DFT results

hexagonal InCu5 (P-62m), Cd(In) center, 1/6 substitution by SOGGA11 (remark: doubtful: it includes the strain energy of another functional's geometry) → ΔE_sub 0.18 eV
fergusonite lutetium orthoniobate, Gd(Lu) center, 1/4 substitution by DFT-r2SCAN → ΔE_sub 0.17 eV
CdZn7S6Se2 (P1), As substituting for Se (next to 4 Zn), 1 in 4 by DFT-r2SCAN → ΔE_sub 2.24 eV
hexagonal Pd2ZrSb (P63/mmc), Si(Sb) center, 1/8 substitution by r2SCAN+D3(BJ)-ATM → ΔE_sub -0.21 eV
monoclinic SnGe2SiSe8 (P2), Sb(Se) center (next to 1 Si and 1 Sn), 1/16 substitution by DFT (LDA) (remark: doubtful: it includes the strain energy of another functional's geometry) → ΔE_sub 1.54 eV
wurtzite gallium monoarsenide, Ni(Ga) center, 1/18 substitution by DFT-r2SCAN (remark: doubtful) → ΔE_sub 1.64 eV
trigonal AuCaAs (P31m), Ge(As) center (next to 3 Au and 6 Ca), 1/9 substitution by DFT-HSE06 (remark: doubtful: it includes the strain energy of another functional's geometry) → ΔE_sub 1.16 eV
tetragonal Mo6NbTa (P4/mmm), Cr(Nb) center, 1/4 substitution by DFT-HSE06 (remark: doubtful: it includes the strain energy of another functional's geometry) → ΔE_sub 1.83 eV
La2Pd3ZnGe4 (C222), Sn substituting for Ge (site 2 of 3), 1 in 12 by SOGGA11 (remark: doubtful: it includes the strain energy of another functional's geometry) → ΔE_sub -0.01 eV
triclinic AgNaCl6 (P-1), Br(Cl) center (3-fold site), 1/24 substitution by r2SCAN+D3(BJ) → ΔE_sub 0.18 eV
triclinic MnVNbSe4 (P1), Te(Se) center (next to 1 Mn, 1 Nb and 2 V), 1/16 substitution by DFT-PBEsol → ΔE_sub 0.98 eV
rhombohedral Sn3TiS7Se (R3m), Cl(S) center (site 3 of 3), 1/14 substitution by PET-OMAD-S (machine-learned potential) → ΔE_sub -0.89 eV
cubic YbNaCs2Cl6 (Fm-3m), Ca(Na) center, 1/4 substitution by rev-vdW-DF2 → ΔE_sub 0.84 eV
rhombohedral ZrHf2Al4C6 (R-3m), Sn(Al) center (site 1 of 2), 1/16 substitution by DFT-HSE06 → ΔE_sub 1.92 eV
monoclinic Cr2Y2CSi2 (C2/m), Sb(Si) center, 1/8 substitution by DFT-HSE06 → ΔE_sub 0.84 eV
orthorhombic In2RhS4 (Imma), P(S) center (next to 3 In and 1 Rh), 1/16 substitution by PET-OMAD-S (machine-learned potential) → ΔE_sub 0.78 eV
hexagonal tungsten monocarbide, Sc(W) center, 1/18 substitution by DFT-HSE06 → ΔE_sub 2.32 eV
Hf2Pt9Zn (P4/mmm), Pd substituting for Pt (site 2 of 4), 1 in 18 by DFT-HSE06 → ΔE_sub 0.23 eV
monoclinic In7ScN8 (C2/m), O(N) center (site 1 of 4), 1/16 substitution by r2SCAN+rVV10 → ΔE_sub -2.18 eV
hexagonal Bi2PtSr6 (P-62m), K(Sr) center (11-fold site), 1/18 substitution by PET-MAD-S 1.6 (machine-learned potential) → ΔE_sub 0.47 eV
rhombohedral HfLa2CaO6 (R3), substitutional vanadium impurity at the Hf site, 1/4 substitution by DFT-PBEsol (remark: doubtful: two programs disagree under PBEsol) → ΔE_sub 3.62 eV
NbRh (P2/m), Ti substituting for Nb (site 1 of 2), 1 in 12 by r2SCAN+SOC (remark: doubtful: it includes the strain energy of another functional's geometry) → ΔE_sub -0.79 eV
trigonal Ga5InN3As3 (P3m1), C(N) center (site 1 of 3), 1/12 substitution by MACE-MPA-0 (machine-learned potential) → ΔE_sub 1.97 eV
Hf4C2AsTe (P-6m2), Ti substituting for Hf (site 1 of 2), 1 in 16 by OFR2 (remark: doubtful: it includes the strain energy of another functional's geometry) → ΔE_sub 0.32 eV